Computed values

Within DFT (r2SCAN), Ni5Cu2 [C2/m] (remark: the magnetic order is undecided) is found to have a largest atomic moment of 0.79 μB, a magnetisation of 0.00 T, a size of the spin polarisation at Fermi level of 0.0 % and a lead of parallel spins over the best other order of 0.0 meV per magnetic atom.
Within DFT (r2SCAN), TaPtSn [F-43m] is found to have a volume of 20.4 Å³ per atom.
Within r2SCAN+rVV10, SrPd3O4 (221) [Pm-3n] is found to have a surface energy of 1.81 J/m².
Within DFT (r2SCAN), BaIr3Al3 [P4/nmm] (non-spin-polarized) is found to have a calculated band gap of 0.00 eV.
Br|Si3|H at −2.6% strain with 5×10¹² electrons per cm² was studied in VASP (PBE, rigid bands), where its Stark shift of the gap equals 28 meV.
PbCdI4 [C2/m] was studied in r2SCAN+rVV10, where its magnetic moment equals 0.00 μB per atom.
Within r2SCAN, with faces that a learned potential relaxed and DFT didn't, CaZnOSe [P63mc] (face: (1 1 6)) is found to have a formation energy of a 5 nm particle, from slabs that a learned potential relaxed and DFT didn't of -1.884 eV per atom.
PdTlPb (001) [Fmmm] was studied in DFT (r2SCAN), where its work function equals 3.83 eV.
ScWB4 [Immm] was studied in DFT (r2SCAN), where its magnetic moment equals 0.00 μB per atom.
SiC: 4H-SiC with 3 C and 1 H added, and 1 Si removed, in charge state +1, structure a1c6fc was studied in DFT (r2SCAN), where its energy from the start equals -11.51 eV.
MgBe2N2 [P-3m1] was studied in HSE06+D3, where its calculated band gap equals 5.53 eV.
Si: silicon with 2 B, 1 F and 1 H added, and 1 Si removed, in charge state −1, structure b8de82 was studied in our DFT code (PBEsol), where its energy from the start equals 0.43 eV.
Ag3Se4Cl [R3m] was studied in r2SCAN+rVV10 (on a learned potential's structures, which DFT didn't relax again where its forces were small, with any size correction from that potential's own relaxations), where its migration barrier for Ag by vacancies equals 0.40 eV.
Within DFT (r2SCAN), Li2AlON [P63mc] is found to have an electronic permittivity by r2SCAN of 3.48.
NaBaH3 [Pnma] (element: H, temperature: 600, vacancies: 2) was studied in PET-MAD, by classical dynamics (remark: the mean slope of a curved Arrhenius plot), where its activation energy of H's diffusion with 2% of its sites empty, in dynamics under a universal potential equals 0.22 eV.
KAuF4 [I4/mcm] was studied in DFT (r2SCAN), where its magnetic moment equals 0.00 μB per atom.
the H2N–Si(O)–NH–Si–NH2 dimer under +1% strain was studied in Quantum ESPRESSO (PBE, equivalent core), where its N 1s shift equals 0.37 eV and its Si 2p shift of the left atom equals 1.89 eV.
Within NEVPT2, Ra2Sc2O5 [Ima2] is found to have an energy of Cr³⁺'s ⁴T2 band of 1.64 eV and an energy of Cr³⁺'s ⁴T1(F) band of 2.59 eV.
Ba3O(CO4) [Pnma] was studied in DFT (r2SCAN), where its density equals 5.83 g/cm³, its energy above competing phases equals 54 meV/atom and its cohesive energy equals 5.64 eV/atom.
Within DD-r2SCANH with spin-orbit coupling, CsGeI3 [R3m] is found to have an excess of the least direct gap over the band gap by DD-r2SCANH of 0.00 eV.
Within hybrid DFT (HSE06), K(PF6)Kr [F-43m] is found to have a calculated band gap of 8.74 eV.
B2 NiAl [Pm-3m] was studied in DFT (PBEsol), where its formation energy equals -0.67 eV per atom. Experimentally, it has a formation enthalpy of -28.3 kcal/mol (CsCl type, 298 K).
Within DFT (r2SCAN), Sr2Sb2O7 [Imma] is found to have a density of 5.87 g/cm³, an energy above competing phases of -52 meV/atom and a cohesive energy of 4.93 eV/atom.
BaPbTi2O6 [Amm2] was studied in hybrid DFT (HSE06), where its calculated band gap equals 3.00 eV.